First-principles data

InAs (R-3m), under +0.8% of biaxial strain in the (111) plane
functional: PBEsol
length of lattice vector a: 4.030 Å
unit-cell parameter c: 9.686 Å

Zr₄C₃N (R3̄m, no. 166)
functional: PBEsol
length of lattice vector a: 3.286 Å
unit-cell parameter c: 32.12 Å

TiNbAl6 (C2/m)
functional: LDA
length of lattice vector a: 9.332 Å
unit cell dimension b: 3.787 Å
unit-cell parameter c: 7.579 Å

FePd (R-3m), Ag substituting for Pd, 6.25% Ag
functional: PBE
length of lattice vector a: 2.722 Å
unit-cell parameter c: 13.09 Å
average distance from the dopant site to its 12 nearest neighbors: 2.724 Å
change in average atomic volume: 0.539 %

SnSi₄Ge₅ (Cm, no. 8), Ge-site Bi (Bi_Ge) (site 5 of 5), 1 of 15 replaced
functional: PBEsol
length of lattice vector a: 13.32 Å
unit cell dimension b: 4.038 Å
average distance from the dopant site to its 4 nearest neighbors: 2.728 Å
change in average atomic volume: 2.019 %

InGaSe₂ (P3̄m1, no. 164), Ga-site Ge (Ge_Ga), -1.2% biaxial strain in the (0001) plane, 1/8 doping
functional: PBE+D3(BJ)
length of lattice vector a: 3.847 Å
unit-cell parameter c: 16.60 Å
average distance from the dopant site to its 4 nearest neighbors: 2.601 Å
change in average atomic volume: -0.150 %

Sc₂GeSiO₇ (Cm, no. 8)
functional: r²SCAN
length of lattice vector a: 6.527 Å
unit cell dimension b: 8.599 Å
unit-cell parameter c: 4.809 Å
ρ: 3.817 g/cm³
mean distance to the closest neighbouring atom: 1.746 Å
angle between the a and c axes of the conventional cell: 102.7 deg

HfSnGe₂O₈ (I4̄, no. 82)
functional: r²SCAN
length of lattice vector a: 4.832 Å
unit-cell parameter c: 10.61 Å
ρ: 7.644 g/cm³
mean distance to the closest neighbouring atom: 1.832 Å
average distance between Ge and its 4 nearest neighbours: 1.778 Å

NbWS2Se2 (P-6m2), Br substituting for Se, 12.5% Br
functional: PBE+D3(BJ)
length of lattice vector a: 3.274 Å
unit-cell parameter c: 12.43 Å
average distance from the dopant site to its 3 nearest neighbors: 2.644 Å
change in average atomic volume: 0.418 %

SnSi₄C₅ (R3m, no. 160)
functional: PBEsol
length of lattice vector a: 3.175 Å
unit-cell parameter c: 39.19 Å

ZnSnAl₄O₈ (C2/m, no. 12)
functional: PBEsol
length of lattice vector a: 10.09 Å
unit cell dimension b: 6.018 Å
unit-cell parameter c: 5.810 Å
angle between the a and c axes of the conventional cell: 122.8 deg

Co₂Cu₃ (R3̄m, no. 166), Co-site Ni (Ni_Co), doped with 7.14% nickel
functional: PBE
length of lattice vector a: 2.511 Å
unit-cell parameter c: 31.66 Å
average distance from the dopant site to its 12 nearest neighbors: 2.533 Å
change in average atomic volume: -0.121 %

InGaN₂ (R3m, no. 160), N-site O (O_N) (next to 4 Ga), doped with 6.25% oxygen
functional: PBE
length of lattice vector a: 3.405 Å
unit-cell parameter c: 33.58 Å
average distance from the dopant site to its 4 nearest neighbors: 2.124 Å
change in average atomic volume: 0.956 %

B31 manganese phosphide
functional: PBE
length of lattice vector a: 5.189 Å
unit cell dimension b: 3.159 Å
unit-cell parameter c: 5.843 Å
ρ: 5.957 g/cm³
mean distance to the closest neighbouring atom: 2.262 Å
minimum atomic pair distance r_min: 2.262 Å
observed: a = 5.91 Å (oP8, on the paper's own axes), density = 5.706 g/cm³ (X-ray)

As4S3Se3, sheet
functional: PBE
length of lattice vector a: 3.685 Å
unit cell dimension b: 9.500 Å
thickness between the outermost atoms: 5.748 Å

Ti₂CN (R3̄m, no. 166), Ti-site W (W_Ti) (next to 6 N), doped with 25% tungsten
functional: r²SCAN
length of lattice vector a: 3.022 Å
unit-cell parameter c: 30.29 Å
average distance from the dopant site to its 6 nearest neighbors: 2.174 Å
change in average atomic volume: 1.358 %

Si₄CGe₃ (Amm2, no. 38), Si-site Bi (Bi_Si) (next to 2 C), 1 of 16 replaced
functional: PBE
length of lattice vector a: 3.841 Å
unit cell dimension b: 7.518 Å
unit-cell parameter c: 10.71 Å
average distance from the dopant site to its 2 nearest neighbors: 2.722 Å
change in average atomic volume: 2.673 %

6H-ZnSe (P63mc), Li substituting for Zn (site 1 of 3), 1 in 18
functional: PBEsol
length of lattice vector a: 3.979 Å
unit-cell parameter c: 19.55 Å
average distance from the dopant site to its 4 nearest neighbors: 2.465 Å
change in average atomic volume: -0.101 %

Zr₂S₃Te (P3m1, no. 156), S-site P (P_S) (site 1 of 3), (0001) biaxial strain ε∥ = +3% (ordered-cell indexing), 8.33% P
functional: PBE+D3(BJ)
length of lattice vector a: 3.702 Å
unit-cell parameter c: 12.15 Å
average distance from the dopant site to its 3 nearest neighbors: 2.476 Å
change in average atomic volume: 0.352 %

MgZnO₂ (Cm, no. 8), Mg-site La (La_Mg), biaxially strained by -2% in the (101̄0) plane ({211} in cubic notation), 25% replaced by lanthanum
functional: PBE
length of lattice vector a: 6.270 Å
unit cell dimension b: 3.205 Å
unit-cell parameter c: 5.732 Å
average distance from the dopant site to its 4 nearest neighbors: 2.272 Å
change in average atomic volume: 8.428 %

Sc₃GaN₄ (R3̄m, no. 166), N-site S (S_N) (next to 3 Ga and 3 Sc), doped with 25% sulfur
functional: PBE
length of lattice vector a: 3.244 Å
unit-cell parameter c: 33.11 Å
average distance from the dopant site to its 6 nearest neighbors: 2.582 Å
change in average atomic volume: 13.41 %

Mo₃InTe₃ (P6₃/m, no. 176)
functional: PBEsol
length of lattice vector a: 9.321 Å
unit-cell parameter c: 4.563 Å
observed: a = 9.38, c = 4.58 Å

Ru₂PSb (Pmn2₁, no. 31)
functional: PBE
length of lattice vector a: 3.141 Å
unit cell dimension b: 6.466 Å
unit-cell parameter c: 6.268 Å

Hf₂ZrTaSe₈ (P2/m, no. 10), Hf-site La (La_Hf) (site 2 of 2), 1 of 4 replaced
functional: PBE+D3(BJ)
length of lattice vector a: 6.460 Å
unit cell dimension b: 3.724 Å
unit-cell parameter c: 12.04 Å
average distance from the dopant site to its 6 nearest neighbors: 2.863 Å
change in average atomic volume: 3.851 %

V₂CO (R3̄m, no. 166)
functional: PBEsol
length of lattice vector a: 2.925 Å
unit-cell parameter c: 14.59 Å
ρ: 5.985 g/cm³
mean distance to the closest neighbouring atom: 2.033 Å
minimum atomic pair distance r_min: 1.980 Å

hexagonal close-packed potassium metal
functional: PBE
remark: doubtful
length of lattice vector a: 4.675 Å
unit-cell parameter c: 7.626 Å
mean distance to the closest neighbouring atom: 4.672 Å
minimum atomic pair distance r_min: 4.672 Å

SiSn (P6̄m2, no. 187)
functional: r²SCAN
length of lattice vector a: 4.232 Å
unit-cell parameter c: 6.994 Å

YAl₂N₃ (Cmc2₁, no. 36)
functional: PBEsol
length of lattice vector a: 10.12 Å
unit cell dimension b: 5.745 Å
unit-cell parameter c: 5.104 Å

RuNi (R3̄m, no. 166)
functional: PBE
length of lattice vector a: 2.619 Å
unit-cell parameter c: 12.62 Å
ρ: 10.62 g/cm³
mean distance to the closest neighbouring atom: 2.590 Å
minimum atomic pair distance r_min: 2.590 Å

MgZnCl₄ (P4̄m2, no. 115), Cl-site Se (Se_Cl) (next to 2 Zn), doped with 12.5% selenium
functional: r2SCAN+D3(BJ)
length of lattice vector a: 3.768 Å
unit-cell parameter c: 10.66 Å
average distance from the dopant site to its 2 nearest neighbors: 2.397 Å
change in average atomic volume: 2.790 %

SnSiO₄ (P4̄2₁m, no. 113)
functional: PBE
length of lattice vector a: 4.523 Å
unit-cell parameter c: 5.975 Å
ρ: 5.727 g/cm³
mean distance to the closest neighbouring atom: 1.845 Å
minimum atomic pair distance r_min: 1.804 Å

LaMn2Li3 (P6/mmm)
functional: PBEsol
length of lattice vector a: 5.179 Å
unit-cell parameter c: 4.867 Å